Computed values

formula, space group, functional, lowest optical-branch frequency at the BZ center (negative for an imaginary mode) [1/cm]
MoGa12, Im-3, PET-OMat-S (machine-learned potential), 24.92
La2ScAlO6, C2/m, SevenNet-0+D3(BJ) (machine-learned potential), 63.30